Computed values

| Compound | Symmetry | Method | Result |
|---|---|---|---|
| TiSi3TaC5 | P3m1 | MACE-MPA-0 (machine-learned potential) | shear modulus (Hill average) 86.35 GPa; Young's modulus (Hill average) 224.2 GPa; elastic constant C11 323.1 GPa; elastic constant C12 122.5 GPa; elastic constant C13 103.6 GPa; elastic constant C33 358.6 GPa |
| AgK5O2Se | P4/mmm | DFT-PBEsol | shear modulus (Hill average) 11.85 GPa; Young's modulus (Hill average) 30.81 GPa; elastic constant C11 47.66 GPa; elastic constant C12 7.92 GPa; elastic constant C13 15.42 GPa |